{"compound": "HHgOF", "space_group": "P212121", "system": "Br substituting for O, 1 in 8", "method": "r2SCAN+D3(BJ)", "ΔE_sub [eV]": 1.62}
{"compound": "rhombohedral Ba3BiO", "space_group": "R-3m", "system": "Si-for-Bi substitution, 1 out of 7", "method": "r2SCAN", "ΔE_sub [eV]": 1.56}